Relaxed structures from a DFT study of the reaction NH3(g) → NH2* + H* (dissociative adsorption; NH2 goes to the Ge atom and H to the Sn atom) at the two atoms of one dimer (bare Ge and bare Sn) on clean Ge(001)-2×1

They can include metastable forms and reference structures, such as a clean host or a free molecule. Learned potentials proposed many of the starting structures, and made any amorphous part.

A slab (Ge111H35NSn), relaxed in r2SCAN+rVV10 with the first 64 atoms held:
148
Lattice="16.001 0 0 0 16.001 0 0 0 25" pbc="T T F"
H 2 0.829 6
H 6 0.829 6
H 10.001 0.829 6
H 14.001 0.829 6
H 2 3.171 6
H 6 3.171 6
H 10.001 3.171 6
H 14.001 3.171 6
H 2 4.829 6
H 6 4.829 6
H 10.001 4.829 6
H 14.001 4.829 6
H 2 7.171 6
H 6 7.171 6
H 10.001 7.171 6
H 14.001 7.171 6
H 2 8.83 6
H 6 8.83 6
H 10.001 8.83 6
H 14.001 8.83 6
H 2 11.172 6
H 6 11.172 6
H 10.001 11.172 6
H 14.001 11.172 6
H 2 12.83 6
H 6 12.83 6
H 10.001 12.83 6
H 14.001 12.83 6
H 2 15.172 6
H 6 15.172 6
H 10.001 15.172 6
H 14.001 15.172 6
Ge 2 2 7
Ge 6 2 7
Ge 10.001 2 7
Ge 14.001 2 7
Ge 2 6 7
Ge 6 6 7
Ge 10.001 6 7
Ge 14.001 6 7
Ge 2 10.001 7
Ge 6 10.001 7
Ge 10.001 10.001 7
Ge 14.001 10.001 7
Ge 2 14.001 7
Ge 6 14.001 7
Ge 10.001 14.001 7
Ge 14.001 14.001 7
Ge 0 2 8.414
Ge 4 2 8.414
Ge 8.001 2 8.414
Ge 12.001 2 8.414
Ge 0 6 8.414
Ge 4 6 8.414
Ge 8.001 6 8.414
Ge 12.001 6 8.414
Ge 0 10.001 8.414
Ge 4 10.001 8.414
Ge 8.001 10.001 8.414
Ge 12.001 10.001 8.414
Ge 0 14.001 8.414
Ge 4 14.001 8.414
Ge 8.001 14.001 8.414
Ge 12.001 14.001 8.414
Ge 4.066 0 9.824
Ge 7.99 0 9.825
Ge 12.063 0 9.824
Ge 15.988 0 9.825
Ge 4.013 3.998 9.822
Ge 7.948 4 9.827
Ge 12.013 3.998 9.825
Ge 15.937 3.999 9.823
Ge 4.061 8 9.82
Ge 7.988 8.001 9.821
Ge 12.059 8 9.824
Ge 15.978 8.001 9.826
Ge 4.014 12.002 9.821
Ge 7.949 12.001 9.827
Ge 12.014 12.003 9.825
Ge 15.937 12.003 9.822
Ge 2.034 0.001 11.143
Ge 10.033 0 11.149
Ge 1.967 3.998 11.143
Ge 2.028 8.001 11.136
Ge 10.028 8.002 11.144
Ge 1.968 12.002 11.141
Ge 9.979 4.011 11.159
Ge 9.98 11.988 11.159
Ge 6.034 0 11.33
Ge 14.031 0 11.33
Ge 5.972 3.995 11.319
Ge 13.972 3.999 11.328
Ge 6.028 8.001 11.321
Ge 14.022 8.001 11.336
Ge 5.972 12.007 11.319
Ge 13.972 12.003 11.327
Ge 1.998 2 12.536
Ge 10 2 12.541
Ge 1.996 6.002 12.525
Ge 9.993 6.012 12.536
Ge 1.997 9.999 12.526
Ge 9.994 9.99 12.54
Ge 1.999 14.001 12.531
Ge 10.001 14 12.539
Ge 6.001 2.001 12.789
Ge 13.996 1.999 12.791
Ge 6.001 5.993 12.772
Ge 13.99 5.994 12.793
Ge 6.002 10.01 12.771
Ge 13.989 10.008 12.792
Ge 6.002 14.001 12.791
Ge 13.996 14.002 12.792
Ge 3.915 1.871 14.127
Ge 11.914 1.851 14.141
Ge 0.083 2.124 14.129
Ge 8.083 2.129 14.136
Ge 0.088 5.867 14.125
Ge 8.096 5.887 14.081
Ge 3.915 6.122 14.107
Ge 11.904 6.096 14.133
Ge 3.917 9.883 14.108
Ge 11.906 9.909 14.136
Ge 0.087 10.13 14.123
Ge 8.095 10.117 14.083
Ge 0.086 13.871 14.125
Ge 8.086 13.874 14.136
Ge 3.913 14.132 14.126
Ge 11.913 14.153 14.14
Ge 8.989 0.002 14.934
Ge 3.013 3.999 14.91
Ge 10.998 3.972 14.884
Ge 0.985 7.999 14.923
Ge 3.011 12.005 14.91
Ge 10.999 12.032 14.887
Ge 0.986 15.998 14.915
Ge 8.757 8.002 15.147
Ge 3.376 0 15.739
Ge 0.627 3.998 15.738
Ge 8.62 4.023 15.707
Ge 3.391 8.002 15.711
Ge 0.625 11.999 15.734
Ge 8.619 11.98 15.71
Ge 11.383 0.002 15.758
Sn 11.391 8.002 16.014
H 6.582 8.007 16.668
N 7.574 7.997 16.901
H 7.763 7.163 17.451
H 7.775 8.816 17.468

A slab (Ge111H35NSn), relaxed in r2SCAN+rVV10 with the first 64 atoms held:
148
Lattice="16.001 0 0 0 16.001 0 0 0 25" pbc="T T F"
H 2 0.829 6
H 6 0.829 6
H 10.001 0.829 6
H 14.001 0.829 6
H 2 3.171 6
H 6 3.171 6
H 10.001 3.171 6
H 14.001 3.171 6
H 2 4.829 6
H 6 4.829 6
H 10.001 4.829 6
H 14.001 4.829 6
H 2 7.171 6
H 6 7.171 6
H 10.001 7.171 6
H 14.001 7.171 6
H 2 8.83 6
H 6 8.83 6
H 10.001 8.83 6
H 14.001 8.83 6
H 2 11.172 6
H 6 11.172 6
H 10.001 11.172 6
H 14.001 11.172 6
H 2 12.83 6
H 6 12.83 6
H 10.001 12.83 6
H 14.001 12.83 6
H 2 15.172 6
H 6 15.172 6
H 10.001 15.172 6
H 14.001 15.172 6
Ge 2 2 7
Ge 6 2 7
Ge 10.001 2 7
Ge 14.001 2 7
Ge 2 6 7
Ge 6 6 7
Ge 10.001 6 7
Ge 14.001 6 7
Ge 2 10.001 7
Ge 6 10.001 7
Ge 10.001 10.001 7
Ge 14.001 10.001 7
Ge 2 14.001 7
Ge 6 14.001 7
Ge 10.001 14.001 7
Ge 14.001 14.001 7
Ge 0 2 8.414
Ge 4 2 8.414
Ge 8.001 2 8.414
Ge 12.001 2 8.414
Ge 0 6 8.414
Ge 4 6 8.414
Ge 8.001 6 8.414
Ge 12.001 6 8.414
Ge 0 10.001 8.414
Ge 4 10.001 8.414
Ge 8.001 10.001 8.414
Ge 12.001 10.001 8.414
Ge 0 14.001 8.414
Ge 4 14.001 8.414
Ge 8.001 14.001 8.414
Ge 12.001 14.001 8.414
Ge 4.066 0 9.824
Ge 7.991 0 9.825
Ge 12.064 0 9.824
Ge 15.987 0 9.825
Ge 4.013 3.998 9.822
Ge 7.948 4 9.827
Ge 12.013 3.998 9.826
Ge 15.936 3.999 9.822
Ge 4.062 8 9.82
Ge 7.989 8.001 9.821
Ge 12.059 8 9.824
Ge 15.978 8.001 9.826
Ge 4.013 12.002 9.821
Ge 7.948 12.001 9.826
Ge 12.014 12.003 9.824
Ge 15.936 12.003 9.822
Ge 2.034 0.001 11.142
Ge 10.034 0.001 11.15
Ge 1.966 3.997 11.141
Ge 2.028 8.002 11.136
Ge 10.029 8 11.145
Ge 1.967 12.003 11.142
Ge 9.978 4.014 11.16
Ge 9.98 11.988 11.157
Ge 6.034 0 11.33
Ge 14.032 0 11.331
Ge 5.972 3.995 11.319
Ge 13.971 4 11.328
Ge 6.028 8 11.32
Ge 14.022 8 11.336
Ge 5.971 12.006 11.318
Ge 13.972 12.002 11.328
Ge 1.997 2 12.535
Ge 9.999 2.002 12.541
Ge 1.993 6.002 12.523
Ge 9.988 6.013 12.542
Ge 1.995 10 12.527
Ge 9.993 9.99 12.537
Ge 1.997 14.002 12.532
Ge 9.999 13.999 12.539
Ge 6.001 2.001 12.788
Ge 13.995 1.999 12.792
Ge 6.002 5.992 12.772
Ge 13.986 5.994 12.794
Ge 6.001 10.009 12.768
Ge 13.988 10.007 12.793
Ge 6.001 14 12.789
Ge 13.995 14.002 12.794
Ge 11.914 1.848 14.141
Ge 3.916 1.87 14.125
Ge 0.082 2.127 14.128
Ge 8.081 2.127 14.136
Ge 0.085 5.868 14.124
Ge 8.092 5.884 14.089
Ge 3.914 6.121 14.103
Ge 11.901 6.095 14.137
Ge 3.918 9.881 14.105
Ge 11.903 9.906 14.135
Ge 0.085 10.131 14.126
Ge 8.094 10.115 14.077
Ge 0.084 13.872 14.128
Ge 8.082 13.872 14.134
Ge 3.914 14.132 14.124
Ge 11.912 14.152 14.14
Ge 0.986 -0.001 14.916
Ge 8.984 -0.001 14.933
Ge 3.013 3.997 14.908
Ge 10.997 3.969 14.886
Ge 0.984 7.999 14.923
Ge 3.015 12.004 14.908
Ge 10.997 12.031 14.886
Ge 8.748 8.003 15.152
Ge 3.379 0 15.739
Ge 0.626 4 15.737
Ge 8.617 4.017 15.714
Ge 3.392 8 15.706
Ge 0.629 12 15.739
Ge 8.616 11.977 15.707
Ge 11.377 0 15.758
Sn 11.387 8.003 16.016
H 6.559 7.968 16.645
N 7.545 8.039 16.894
H 7.682 8.914 17.395
H 7.773 7.267 17.514
